Compound	Space group	System	Functional	Result
TiP2O6F2	P-3m1	-	r²SCAN+D3(BJ)	lattice parameter a 5.235 Å; density 2.957 g/cm^3; mean distance to the closest neighbouring atom 1.550 Å
Li7Mn5O12	P2/m	-3% biaxial strain in the (100) plane	DFT-PBEsol	lattice parameter a 4.911 Å; unit-cell parameter b 8.179 Å; c-axis length 4.850 Å; density 4.614 g/cm^3; mean distance to the closest neighbouring atom 1.920 Å; d_min(Mn–first shell) 1.869 Å